{"compound": "pristine (111) facet of Ir", "system": "ordered monolayer of the amine C12H27N (R-NH2 → RNH2*, R = dodecyl), 3.93 molecules per nm², 1 per cell", "method": "r²SCAN+rVV10 on rev-vdW-DF2 geometries", "remark": "not checked against measurements", "substrate work function before coating [eV]": 5.63}
{"compound": "pristine (111) facet of Al", "system": "ordered monolayer of the amine C8H19N (R-NH2 → RNH2*, R = octyl), 4.15 molecules per nm², 2 per cell", "method": "BEEF-vdW on rev-vdW-DF2 geometries", "remark": "not checked against measurements", "substrate work function before coating [eV]": 4.27}